Pa2ThLa3N6 in #12; r2SCAN meta-GGA; real permittivity ε′ at 633 nm -1.1; imaginary relative permittivity (2nk) at 633 nm 6.6